DFT results

At the DFT (LDA) level, Hf2ZrTiS2Se6 (space group Cm, #8) shows a calculated bandgap energy of 0.00 eV.
According to DFT-PBE, KSi3P3 (space group Pnma, #62) has a ΔHf of -0.27 eV/atom.
According to DFT-PBEsol, HfZrSi2O8 (space group P2, #3) has a calculated bandgap energy of 3.64 eV.
At the DFT (LDA) level, a gallium substitutional on silicon (GaSi) (next to 6 Ti) in TaTi2C2Si (space group P3m1, #156) (x_Ga = 25%) shows a DOS within ~0.4 eV of EF of 0.341 states/eV per atom.
At the DFT-PBE level, a fluorine substitutional on oxygen (FO) (next to 2 Ge) in GeSiN2O (space group Cm, #8) (substituted fraction x = 1/6) (remark: doubtful) shows a total magnetization of the cell of 0.926 μ_B.
According to revPBE, L12 Fe3Pd (space group Pm-3m) has a DOS within ~0.2 eV of EF of 1.132 states/eV per atom, a mean Fermi speed of 2.788 10⁵ m/s, a DOS spin polarization near EF of -75.10 % and a largest local magnetic moment (spin contribution) of 2.806 μ_B.
According to PBE+D3(BJ), a sheet of 1T-Nb2CS2 (space group P-3m1) (2 layers) has an average distance from each atom to its closest neighbor of 2.326 Å, a thickness excluding van der Waals radii of 14.14 Å and an average layer-to-layer distance of 8.476 Å.
At the DFT-PBE level, Na4CrSO8 (space group Amm2, #38) (remark: doubtful: it includes the strain energy of another functional's geometry) shows a ΔHf of -1.85 eV/atom.
According to PBE0@PBE, the (010) surface plane of barium gallium arsenide BaGa2As2 (space group P2_1/c, #14) (15.2 Å thick film) has an electron affinity (EA) of 3.09 eV.
According to DFT-PBEsol, the potassium sodium gallium telluride KNaGa2Te4 (space group I422, #97) has a CBM effective mass of 0.22 m_0.
According to DFT-PBEsol, a (001)-cut slab of FeB (iron monoboride) (~8 Å thick, outermost Fe replaced by Ni) has a DOS within ~0.2 eV of EF of 0.692 states/eV per atom, a DOS spin polarization near EF of -37.79 % and a largest local magnetic moment (spin contribution) of 1.702 μ_B.
According to DFT-PBEsol, a tin substitutional on gallium (SnGa) in Mn-Ga compound MnGa4 (space group R-3m, #166) (substituted fraction x = 1/24) has an a of 7.841 Å, a cell parameter along the c axis of 4.850 Å, an average distance from the impurity site to the 2 nearest atoms of 2.489 Å and a lattice volume change on a per-atom basis of 1.485 %.